compound, symmetry, system, functional, result
monoclinic GeSi2N4(010) surface, No. 11, film 5.9 angstroms in thickness, rev-vdW-DF2, ionization potential 6.40 eV
InGaAlAs3, Imm2, "neutral Ga-on-In antisite, 30-atom cell, from the pure elements", MACE-MPA-0 (machine-learned potential), defect formation enthalpy ΔH_f -0.24 eV